Q: What does B3LYP-D4/C-PCM with no outer waters give for aqueous-phase [Sr(C2H7O7P2)(H2O)7]+ (capped square antiprismatic, singlet, ligand bound by 2 phosphoryl O, protonated at alcohol O and phosphoryl O ×3; ligand, in any protonation state: 1-hydroxyethane-1,1-diphosphonate)?
A: The minimum Sr–O_phosphoryl distance is 2.546 Å, the longest Sr–O(phosphoryl) distance is 2.613 Å, the shortest Sr–OH2 bond length is 2.653 Å and the maximum Sr–O distance to coordinated water is 2.928 Å.